Simulation summary

RuAl (Pm-3m), freestanding 0.75 nm (100) film, ordered array of 5.6 chlorine adatoms per nm² on the upper face of 5 atomic layers ending in aluminum on both sides by DFT-r2SCAN (remark: not checked against measurements) -> chlorine adsorption energy ΔE_ads per adatom (referenced to ½ Cl₂, negative if favorable, without zero-point correction) -2.62 eV
Ru (P63/mmc), free-standing 0.7 nm thick (10-10) film, 6 atomic layers, both faces Ru-terminated and cut 0.78 Å above the next layer, with 8.7 Cl atoms/nm² adsorbed in an ordered layer on the top face by PBEsol on rescaled r²SCAN geometries (remark: not checked against measurements; the adsorbed atoms are so close that they probably repel and overlap) -> chlorine adsorption energy ΔE_ads per adatom (referenced to ½ Cl₂, negative if favorable, without zero-point correction) -1.72 eV
IrAl (Pm-3m), freestanding 0.64 nm (110) film, thickness: 3 atomic layers, adsorbate: Cl (ordered, top side only), coverage: 7.9 atoms/nm² by PBEsol on rescaled r²SCAN geometries (remark: not checked against measurements; the adsorbed atoms are so close that they probably repel and overlap) -> chlorine adsorption energy ΔE_ads per adatom (referenced to ½ Cl₂, negative if favorable, without zero-point correction) -1.78 eV
Ir (Fm-3m), freestanding 1.11 nm (111) film, thickness: 5 atomic layers, adsorbate: Cl (ordered, top side only), coverage: 7.8 atoms/nm² by PBEsol on rescaled r²SCAN geometries (remark: not checked against measurements; the adsorbed atoms are so close that they probably repel and overlap) -> chlorine adsorption energy ΔE_ads per adatom (referenced to ½ Cl₂, negative if favorable, without zero-point correction) -1.23 eV
WSi₂ (I4/mmm), freestanding 0.68 nm (110) film, thickness: 3 atomic layers, adsorbate: Cl (ordered, top side only), coverage: 5.6 atoms/nm² by DFT-r2SCAN (remark: not checked against measurements; magnetic here, unlike the bulk, perhaps spuriously) -> chlorine adsorption energy ΔE_ads per adatom (referenced to ½ Cl₂, negative if favorable, without zero-point correction) -2.20 eV
Al₃Sc (Pm-3m), freestanding 0.71 nm (111) film, thickness: 3 atomic layers, adsorbate: Cl (ordered, top side only), coverage: 3.5 atoms/nm² by PBEsol on rescaled r²SCAN geometries (remark: not checked against measurements) -> chlorine adsorption energy ΔE_ads per adatom (referenced to ½ Cl₂, negative if favorable, without zero-point correction) -2.53 eV
Cu (Fm-3m), freestanding 0.76 nm (110) film, thickness: 6 atomic layers, adsorbate: Cl (ordered, top side only), coverage: 5.5 atoms/nm² by RPBE on rescaled r²SCAN geometries (remark: not checked against measurements) -> chlorine adsorption energy ΔE_ads per adatom (referenced to ½ Cl₂, negative if favorable, without zero-point correction) -1.92 eV
CuAl₂ (I4/mcm), freestanding 0.57 nm (110) film, 5 atomic layers, Al termination on both faces, as-cut d12 = 1.35 Å to the subsurface Al layer, ordered Cl overlayer on the top face, coverage 4.9 atoms nm⁻² by DFT-r2SCAN (remark: not checked against measurements) -> chlorine adsorption energy ΔE_ads per adatom (referenced to ½ Cl₂, negative if favorable, without zero-point correction) -2.59 eV